Computed values

- TiCu2 (P6/mmm), (10-10) surface, 10.9 Å film: r2SCAN meta-GGA electron work function 4.80 eV
- MgPt5Ga (P4/mmm), neutral Mg vacancy, 28-atom cell: HISS DOS near E_F (about ±0.4 eV) 0.512 states/eV per atom
- Cd₂SnS₂Se (P3m1), neutral S-on-Sn antisite (S_Sn), simulation box of 24 atoms: DFT (PBEsol) calculated gap between the highest occupied and lowest unoccupied levels 0.000 eV
- CrGe (P6/mmm): DFT (PBEsol) ΔH_f -0.05 eV/atom
- MgCd3Zn2Te2Se4 (Cm): MACE-MPA-0 (machine-learned potential) polycrystalline shear modulus in the Voigt-Reuss-Hill approximation 16.00 GPa, Young's modulus (Voigt–Reuss–Hill average) 42.55 GPa, maximum zone-centre phonon frequency ω_max of the modelled cell 248.1 cm-1, ΔE_mix vs. Cm MgCd₃Zn₂Se₆ and Cm MgCd₃Zn₂Te₆ 14.08 meV atom⁻¹, Poisson's ratio (Voigt–Reuss–Hill average) 0.330, speed of sound (longitudinal, polycrystalline) 3.559 km s⁻¹
- NpOS (P4/nmm), neutral O vacancy, 24-atom cell: r2SCAN meta-GGA (remark: doubtful: the cell isn't fully relaxed) DOS near E_F (about ±0.4 eV) 0.483 states/eV per atom, spin polarisation near the Fermi level 98.72 %, total magnetic moment per cell 26 μ_B, max. atomic spin moment m_s 3.331 μ_B
- ordered Ta₀.₂₅Nb₀.₇₅C (Pm3̄m): rev-vdW-DF2 (remark: doubtful: it includes the strain energy of another functional's geometry) ΔE_mix vs. Fm3̄m NbC and Fm3̄m TaC -0.234 meV atom⁻¹
- Ruddlesden-Popper Ba₂SnO₄ (I4/mmm), Rb-for-Ba substitution (Rb_Ba), sublattice concentration 1/10: DFT (PBEsol) ΔE_sub 4.38 eV
- ordered InTe₀.₅Se₀.₂₅S₀.₂₅ (R3m): HSE06+D3(BJ) calculated largest energy gap near the Fermi level 0.883 eV, calculated gap between the highest occupied and lowest unoccupied levels 0.883 eV
- PtPd₁₂Bi₃ (P4/mmm), neutral Pt-on-Pd antisite (Pt_Pd) (site 2 of 5), 32-atom supercell, elemental reference states: PET-OMAD-S (machine-learned potential) formation energy E_f 0.27 eV
- ordered RbCl₀.₇₅Br₀.₂₅ (I4/mmm), Ba-for-Rb substitution (Ba_Rb) (next to 2 Br and 4 Cl), sublattice concentration 1/16: r2SCAN+D4 (remark: doubtful) total magnetic moment per cell 0.236 μ_B, max. atomic spin moment m_s 0.050 μ_B
- ScVB4 (P6/mmm): PET-OMAD-S (machine-learned potential) volume 8.6 Å^3/atom